Calculated properties

With r2SCAN, we obtain for an As dopant on a Sb site ($\mathrm{As_{Sb}}$) in Hf$_3$Zr$_3$AuSb$_2$ (space group P31m, no. 157) (1-in-6 replacement) a substitution energy of -0.6 eV.